## Sr2Bi2O2Te3 [C2/m], (010) surface, 8.5 Å film
DFT (r2SCAN) results
surface energy γ: 0.49 J/m²

## CuAuSr2 [P21/m], (100) surface, 11.5-Å-thick slab
vdW-DF results
surface energy γ: 0.73 J/m²

## Nb2WTiC4 [R3m], (11-20) surface, 4.6 Å film
DFT (PBEsol) results
surface energy γ: 3.44 J/m²

## ordered In0.5Ga0.5P0.75As0.25 [P3m1], (11-20) surface, 6.0-Å-thick slab
DFT (r2SCAN) results
surface energy γ: 0.64 J/m²

## VCs3O2S2 [Imm2], (100) surface, 9.8-Å-thick slab
DFT (r2SCAN) results
remark: doubtful: the cells may differ in a second way, such as a distortion that only some of them made, so their differences needn't come from the stated change
surface energy γ: 0.12 J/m²

## ZnNiY2O6 [R-3], (11-20) surface, 10.9-Å-thick slab
hybrid DFT (HSE06) results
surface energy γ: 1.15 J/m²

## AuCuNi3Sn2 [Cm], (010) surface, 9.8 Å film
hybrid DFT (HSE06) results
remark: doubtful: it includes the strain energy of another functional's geometry
surface energy γ: 1.10 J/m²

## Co2YLa [Amm2], (010) surface, 4.0-Å-thick slab
DFT (r2SCAN) results
surface energy γ: 0.93 J/m²

## GaRuCrV [F-43m], (110) surface, 8.4-Å-thick slab
rev-vdW-DF2 results
remark: doubtful: it includes the strain energy of another functional's geometry
surface energy γ: 2.30 J/m²

## Ta5Nb3 [P4/mmm], (110) surface, 7.0 Å film
hybrid DFT (HSE06) results
remark: doubtful: it includes the strain energy of another functional's geometry
surface energy γ: 2.46 J/m²

## Mg3Rh2Zn4 [C2/m], (100) surface, 12.5 Å film
DFT (r2SCAN) results
surface energy γ: 1.49 J/m²

## Mn4Co3Ni [P4/mmm], (110) surface, 8.0 Å film
DFT (PBEsol) results
surface energy γ: 2.60 J/m²